[HISS] an O vacancy near the interface of SiO2 on Si(110), 5.5 Å into the amorphous SiO2 from interface 2, at a site bonded to 2 Si (remark: one site in one model; one charge is only metastable; not converged with the cell's size; the same calculation in HSE06 missed its lab check): trap energy ET − EV for the +2/+1 transition, referenced to the Si valence band = -0.12 eV, trap energy ET − EV for the +2/0 transition, referenced to the Si valence band = -0.64 eV
[HSE06] O vacancy near an interface of the HfO₂/SiO₂/Si(001) stack, 0.5 Å into the amorphous SiO2 from interface 2, the first interface of SiO2 with HfO2, at a site bonded to 2 Hf + 1 Si (remark: one site in one model; a metastable level; a nearby site is lower; a lower state of another sort isn't counted; this method missed its lab check): trap energy ET − EV for the +1/0 transition, referenced to the Si valence band = 0.19 eV, depth of the (+1/0) transition level below the Si conduction band edge = 0.93 eV, Fermi level above the amorphous SiO₂ VBM at which charge states +1 and 0 have equal formation energy = 3.73 eV, Ec − E(+1/0), amorphous SiO₂ = 3.74 eV, Fermi level above the amorphous HfO₂ VBM at which charge states +1 and 0 have equal formation energy = 3.39 eV, Ec − E(+1/0), amorphous HfO₂ = 2.16 eV
[HSE06] N dangling bond bonded to two Si, close to the interface of Si₃N₄ on (001) Si, 0.7 Å deep in Si, measured from interface 1 (remark: one site in one model; this method failed its lab check): trap energy ET − EV for the +1/-1 transition, referenced to the Si valence band = 0.03 eV
[HSE06] N dangling bond bonded to two Si, close to the interface of Si₄O₅N₂ on (001) Si, 4.5 Å into the a-Si₄O₅N₂ from interface 2 (remark: one site in one model; one charge is only metastable; this method missed its lab check): trap energy ET − EV for the 0/-1 transition, referenced to the Si valence band = -0.35 eV, depth of the (0/-1) transition level below the Si conduction band edge = 1.47 eV, Fermi level above the amorphous Si₄O₅N₂ VBM at which charge states 0 and -1 have equal formation energy = 2.01 eV, Ec − E(0/-1), amorphous Si₄O₅N₂ = 3.99 eV